First-principles data

- ordered Ba2ZnAs0.5P0.5Bi in Cm, No. 8: DFT-PBE average distance from As to its 2 nearest neighbors 2.623 Å, average distance from P to its 2 nearest neighbors 2.493 Å
- As2 Bi1 Cu4 P1 S4 in Pm, No. 6: DFT-PBEsol average distance from As to its 2 nearest neighbors 2.356 Å, average distance from P to its 2 nearest neighbors 2.180 Å